First-principles data

Within rVV10, Ti7Nb3Si6 (#189) (remark: doubtful: it includes the strain energy of another functional's geometry) is found to have an energy of formation of -0.6 eV/atom. Within r2SCAN meta-GGA, the (100) surface of NbSiAs (#129) (film thickness 5.2 Å) is found to have a surface energy of 2.1 J/m2. Within DFT (PBE), the (11-20) surface of MnZnSe2 (P3m1) (8.1 Å film) is found to have a net moment of 1.2 μB/atom. molybdenum tetraboride (MoB4) (#71) was studied in PET-OMAD-S (machine-learned potential) (remark: without LO-TO splitting), where its top optical phonon equals 837 cm-1.